DFT-LDA predicts that the HfNi$_{2}$Te$_{3}$ (001) surface (space group C2/m) (d$_{slab}$ = 14.2 Å) has a work function φ of 4.71 eV.

DFT (PBEsol) predicts that the (110) surface of ZrPd2Ag (space group P4/mmm) (7.3 Å film) has a work function φ of 4.44 eV.